DFT results

formula, symmetry, case, theory, remark, result
the aqueous oxidation of the Si-Ge bond of SiH2(OH)-GeH3 (a cluster model of SiGe) by H2O2 with F⁻, -, "3 further explicit waters, etchant at 1 mol/L, its parts already together, multistep oxidation", r2SCAN-D4/SMD//B3LYP-D4, this method missed its lab check; ωB97M-V's barriers for Ge and SiGe are far above those from measured etch rates, "effective activation Gibbs energy at 25 °C (maximum rise above the lowest preceding minimum, reactants included) 42.5 kJ mol⁻¹; log10 of the reaction rate per bond in 1/s from the Eyring equation at 25 °C with the preassociated etchant complex at 1 M 5.3"
wurtzite ZnO with Sc on 8.33% of the cation sites and compensating vacancies on 4.17% of the cation sites, -, "stress-free, one quasi-random Zn42Sc4O48 cell", r2SCAN, not checked against measurements, "longitudinal bulk acoustic wave velocity along the c axis, open circuit 5.95 km/s"
the gas-phase ligand exchange Hf(N(CH3)2)4 + Zn(C2H5)2 → Hf(N(CH3)2)3(C2H5) + Zn(N(CH3)2)(C2H5), -, -, collision-limit rate theory on ωB97M-V//ωB97X-D3(BJ), "not checked against measurements; no saddle was found, and the real rate may be far lower", log10 of an upper limit on the reaction probability per collision at 100 °C in the high-pressure limit -9.2; log10 of an upper limit on the reaction probability per collision at 200 °C in the high-pressure limit -7.1; log10 of an upper limit on the reaction probability per collision at 300 °C in the high-pressure limit -5.7; log10 of an upper limit on the reaction probability per collision at 400 °C in the high-pressure limit -4.7
"aminated monoclinic HfO2(001), with 3.8 bridging NH2 and 3.8 bridging OH per nm²", -, "surface Hf atom (bonded to 5 O and N, and to O of the adsorbate; 1.2 Å below the adsorbate-free surface's top heavy atom) beside reacted H2O (split into OH (on Hf) and H (on N)), coverage 0.95 per nm²", PBEsol ΔSCF on r2SCAN+rVV10 geometries, "its lab check passed, but had no case like this; the surface is metastable, as it has a lower form; other products may be lower; less sure for a transition metal in a compound", binding energy offset of the hafnium 4f7/2 photoemission peak from the substrate's own peak -0.03 eV
germanium vacancy close to the interface between SiO₂ and Si₀.₇₅Ge₀.₂₅(110) strained to the Si lattice constant, -, "2.9 Å within the Si₀.₇₅Ge₀.₂₅ at interface 1, 1×Ge + 3×Si bonds at the site, EF = VBM(Si₀.₇₅Ge₀.₂₅), referenced to Ge", HISS, one site in one model; not converged with the cell's size; not checked against measurements, "ΔEf, charge state 0 4.08 eV"
surface reaction BH₃_ads → BH₂_ads + H_ads on Rh(211) with 5.6 × 10¹⁴ cm⁻² of preadsorbed Cl, -, lateral cell area: 1.07 nm², harmonic transition-state theory on r2SCAN+rVV10//rev-vdW-DF2, the same calculation in rev-vdW-DF2 missed its lab check on clean surfaces' barriers; any barrier to entering the layer is left out; the slab's lower magnetic state isn't used, "log10 of the reactive sticking coefficient at 300 °C, neglecting site blocking by the layer 0.0"
adsorbed Sn monomer at a type-B step (triangular microfacet) on Ti(0001), -, -, r2SCAN+rVV10, "this method missed its lab check on metal adatoms; the adatom is metastable, as it's lower once it enters or rearranges the surface", "adsorption energy at the step foot, relative to the free atom (negative = bound) -5.080 eV"
cubic metallic silver, "Fm3̄m, cubic", "freestanding [111]-oriented nanowire, 1.31 nm in diameter,, temperature 300 K, axial current flow, 55 atoms in the 1D unit cell", RPBE on rescaled r2SCAN geometries, not checked against measurements, "conductivity ratio σ/σ_bulk assuming equal, constant relaxation times 0.294"